First-principles data

formula  space group  system  method  remark  dipolar hyperfine coupling constant of ¹⁸¹Ta (T in A∥ = a_iso + 2T) [MHz]
monoclinic HfO2  P21/c  Ta on Hf's site next to interstitial H, charge -1, spin 1/2, about C1 symmetry, nucleus: Ta with 1 H at 1.79 Å and 7 O at 2.07 to 2.31 Å, part of the defect and with the most spin  PBEsol on HSE06 geometries  transition-metal guests' couplings missed their lab check; the orbital term is left out, and may be large; the isotropic part lacks core polarization  -60.4